crystal	space group	functional	result
Mg$_2$Ag$_5$In	Pbam, orthorhombic	r²SCAN	average Bader charge of Mg 1.57 e; average Bader charge of Ag -0.62 e; average Bader charge of In -0.03 e
Zr6ZnGa	Pm-3	r²SCAN	average Bader charge of Zr 0.52 e; average Bader charge of Zn -1.48 e; average Bader charge of Ga -1.63 e
MgInVS$_4$	Imma, orthorhombic	r²SCAN	average Bader charge of Mg 1.68 e; average Bader charge of In 1.47 e; average Bader charge of V 1.60 e; average Bader charge of S -1.19 e
SrHfRh	P4/nmm, tetragonal	r²SCAN	average Bader charge of Sr 1.24 e; average Bader charge of Hf 1.27 e; average Bader charge of Rh -2.51 e
rock-salt ThN	-	r²SCAN	average Bader charge of Th 1.94 e; average Bader charge of N -1.94 e
K2SBr6	Fm-3m	r2SCAN+rVV10	average Bader charge of K 0.88 e; average Bader charge of S 0.51 e; average Bader charge of Br -0.38 e
K$_3$Cr(AsO$_4$)$_2$	P$\bar{3}$m1, trigonal	r2SCAN+U	average Bader charge of K 0.86 e; average Bader charge of Cr 2.00 e; average Bader charge of As 2.82 e; average Bader charge of O -1.28 e
BeGa$_2$I$_4$	Cm, monoclinic	r2SCAN+rVV10	average Bader charge of Be 1.62 e; average Bader charge of Ga 0.57 e; average Bader charge of I -0.69 e
Cr$_3$RhP$_4$	Pm, monoclinic	r²SCAN	average Bader charge of Cr 0.99 e; average Bader charge of Rh -0.06 e; average Bader charge of P -0.73 e
Ta$_4$W$_5$Mo$_4$	C2/m, monoclinic	r²SCAN	average Bader charge of Ta 0.48 e; average Bader charge of W -0.27 e; average Bader charge of Mo -0.15 e
Sr9As4S15	R3m	r2SCAN+rVV10	average Bader charge of Sr 1.54 e; average Bader charge of As 0.81 e; average Bader charge of S -1.14 e
Fe2NiRuP2	Pmc21	r²SCAN	average Bader charge of Fe 0.46 e; average Bader charge of Ni 0.07 e; average Bader charge of Ru 0.09 e; average Bader charge of P -0.54 e
RbTlThBr$_6$	P$\bar{3}$1c, trigonal	r2SCAN+rVV10	average Bader charge of Rb 0.86 e; average Bader charge of Tl 0.74 e; average Bader charge of Th 2.46 e; average Bader charge of Br -0.68 e
Y$_2$Mn$_2$B$_2$C	C2/m, monoclinic	r²SCAN	average Bader charge of Y 1.75 e; average Bader charge of Mn 0.42 e; average Bader charge of B -1.32 e; average Bader charge of C -1.69 e
Na$_3$Sr$_3$Bi$_2$P	P$\bar{6}$2m, hexagonal	r2SCAN+rVV10	average Bader charge of Na 0.77 e; average Bader charge of Sr 1.36 e; average Bader charge of Bi -2.10 e; average Bader charge of P -2.20 e
Ba3Sr3Ca2	Immm	r²SCAN	average Bader charge of Ba 0.50 e; average Bader charge of Sr 0.06 e; average Bader charge of Ca -0.84 e
Mg$_6$Ni$_5$	Immm, orthorhombic	r²SCAN	average Bader charge of Mg 1.52 e; average Bader charge of Ni -1.82 e
MgNi2Zn2	P4/mbm	r²SCAN	average Bader charge of Mg 1.54 e; average Bader charge of Ni -0.67 e; average Bader charge of Zn -0.11 e
Sr$_2$MnRh$_4$As$_3$	P$\bar{4}$m2, tetragonal	r²SCAN	average Bader charge of Sr 1.38 e; average Bader charge of Mn 0.70 e; average Bader charge of Rh -0.59 e; average Bader charge of As -0.37 e
RaGdCuTe$_3$	Cmcm, orthorhombic	r2SCAN+rVV10	average Bader charge of Ra 1.45 e; average Bader charge of Gd 1.74 e; average Bader charge of Cu 0.17 e; average Bader charge of Te -1.12 e
WMo$_2$	P$\bar{3}$m1, trigonal	r²SCAN	average Bader charge of W -0.17 e; average Bader charge of Mo 0.09 e
Cr$_5$NiRh$_6$	Immm, orthorhombic	r²SCAN	average Bader charge of Cr 0.84 e; average Bader charge of Ni -0.01 e; average Bader charge of Rh -0.70 e
YbAg2Se2	P-3m1	r²SCAN	average Bader charge of Ag 0.28 e; average Bader charge of Yb 1.51 e; average Bader charge of Se -1.04 e
Sr$_2$RhSbO$_6$	P2$_1$/c, monoclinic	r²SCAN	average Bader charge of Sr 1.63 e; average Bader charge of Rh 1.41 e; average Bader charge of Sb 3.03 e; average Bader charge of O -1.28 e